Crystal & System & Method & Remark & log10 of the reactive sticking probability at 300 °C, assuming no blocking by the layer \\
\hline
reaction Ti(N(CH3)2)2Cl2* → Ti(CH3NCH2)(N(CH3)2)Cl2* + H* on Si-terminated C54-TiSi2(111) precovered with 8.8 Cl per nm² & surface cell area 1.36 nm² & harmonic transition-state theory on optB88-vdW//rev-vdW-DF2 & the same calculation in rev-vdW-DF2 missed its lab check on clean surfaces' barriers; the barrier may be too high, as the path starts above the reactants' lowest state; the surface itself rearranges; counts from the reactant's rearranged layer; the top may be too high, as its layer is in a higher form than the reactant's; the search may have missed a lower arrangement of the layer; may include a further rebuilding of the surface; may be too fast, as any rise to the separated fragments isn't counted & -11.0 \\
reaction AlH3(N(CH3)3)* → AlH2(N(CH3)3)* + H* on Al-terminated Al3Ti(110) precovered with 7.1 CH3 per nm² & surface cell area 1.4 nm² & harmonic transition-state theory on optB88-vdW//rev-vdW-DF2 & the same calculation in rev-vdW-DF2 missed its lab check on clean surfaces' barriers; the layer has a lower arrangement that the search missed; the layer rearranges into a higher form than its reference, and a lower one may exist; the search may have missed a lower arrangement of the layer; the layer is metastable; may be too fast, as any rise to the separated fragments isn't counted & -1.1 \\
the reaction CH3OH* → CH2OH* + H* on Ru(0001) precovered with 0.6 cymene per nm² & 1.59 nm² cell, cymene: p-cymene & harmonic transition-state theory on RPBE//rev-vdW-DF2 & any barrier to entering the layer is left out & -10.9 \\
the reaction Si2Cl6* → 2 SiCl3* on Si-terminated CoSi2(111) precovered with 3.4 (Cp) per nm² & 1.49 nm² cell & harmonic transition-state theory on RPBE//rev-vdW-DF2 & the layer rearranges into a higher form than its reference, and a lower one may exist; the search may have missed a lower arrangement of the layer; the barrier may be too low, as DFT didn't follow the whole path; DFT didn't follow the whole path; may be too fast, as any rise to the separated fragments isn't counted & -52.8 \\
reaction Ir(C2H4)2(acac)* → Ir(CH3C(O)CC(CH3)O)(C2H4)2* + H* on Ir(211) precovered with 6.6 CH3 per nm² & 1.82 nm² cell, acac: acetylacetonate & harmonic transition-state theory on RPBE//rev-vdW-DF2 & the barrier may be far too high, as the path may not begin at the reactant's lowest pose; DFT didn't follow the whole path; may be too fast, as any rise to the separated fragments isn't counted & -45.6 \\
reaction AlH3(N(CH3)3)* → AlH3* + N(CH3)3* on Al-terminated RuAl(100) precovered with 13.0 F per nm² & surface cell area 1.07 nm² & harmonic transition-state theory on RPBE//rev-vdW-DF2 & the surface itself rearranges; the layer rearranges into a higher form than its reference, and a lower one may exist; only an estimate, as no saddle converged; may be too fast, as any rise to the separated fragments isn't counted & -11.0 \\
H2O2* → 2 OH* on CO-precovered Mo(110) (12.5 CO/nm²) & surface cell area 1.12 nm² & harmonic transition-state theory on rev-vdW-DF2 & this method missed its lab check on clean surfaces' barriers; any barrier to entering the layer is left out; no saddle was found on the path & -0.2 \\
reaction Rh(CH2CHCHCH2)(Cp)* → Rh(CH2CHCCH2)(Cp)* + H* on Rh(111) precovered with 5.7 NH per nm² & surface cell area 1.57 nm² & harmonic transition-state theory on r2SCAN+rVV10//rev-vdW-DF2 & the same calculation in rev-vdW-DF2 missed its lab check on clean surfaces' barriers; the slab's lower magnetic state isn't used; may be too fast, as any rise to the separated fragments isn't counted & -2.3 \\
the reaction SiH3N(CH3)2* → N(CH3)2* + SiH3* on Co/Si-terminated CoSi(100) precovered with 3.4 N(CH3)2 per nm² & 1.17 nm² cell & harmonic transition-state theory on optB88-vdW//rev-vdW-DF2 & the same calculation in rev-vdW-DF2 missed its lab check on clean surfaces' barriers; the barrier may be too high, as the path starts above the reactants' lowest state; may be too fast, as any rise to the separated fragments isn't counted & -10.3 \\
Si3H8(ads) → SiH3SiH2(ads) + SiH3(ads) on Si-terminated WSi2(112) (tetragonal phase) precovered with 14.5×10¹⁴ F atoms/cm² & surface cell area 1.24 nm² & harmonic transition-state theory on rev-vdW-DF2 & this method missed its lab check on clean surfaces' barriers; the layer has a lower arrangement that the search missed; the surface itself rearranges; counts from the reactant's rearranged layer; may include a further rebuilding of the surface; a lower path may have been missed; only an estimate, as no saddle converged & -25.3 \\
Al(CH3)3* dissociation to Al(CH3)2* + CH3* on the Al termination of θ-CuAl2(001) at a precoverage of 6.8 I atoms nm⁻² & surface cell area 1.46 nm² & harmonic transition-state theory on rev-vdW-DF2 & this method missed its lab check on clean surfaces' barriers; the surface itself rearranges; the layer rearranges into a higher form than its reference, and a lower one may exist; any barrier to entering the layer is left out; only an estimate, as no saddle converged & -8.7 \\
elementary step Si3H8* → SiH3SiH2* + SiH3* on NiSi(111) (Ni/Si termination) precovered with 8.6 CO per nm² & surface cell area 1.16 nm² & harmonic transition-state theory on optB88-vdW//rev-vdW-DF2 & the same calculation in rev-vdW-DF2 missed its lab check on clean surfaces' barriers; the barrier may be too high, as the path starts above the reactants' lowest state; the surface itself rearranges; the layer rearranges into a higher form than its reference, and a lower one may exist & -30.3 \\